DFT results

crystal; system; functional; remark; Q_Bader/A of the B [e/nm²]
the hcp Ru(0001) / 3.5 B atoms per nm² / hcp Ru(0001) junction; listed from the bottom up, close-packed rows parallel; r²SCAN; an idealized interface; -0.4